First-principles data

[BLYP] Al2STe2 (space group Imm2): K0 = 19 GPa
[SCAN] NiPtSi2 (space group Pmn21): N(E) within ~0.2 eV of EF = 0.251 states/eV per atom